DFT results

## Rb2PdCdHgCl8 (#8)
r²SCAN results
remark: doubtful: the cell and its end members may not have kept one structure
excess enthalpy over a mechanical mixture of C2/m Rb2PdHg2Cl8 and C2/m Rb2PdCd2Cl8: 4.991 meV/atom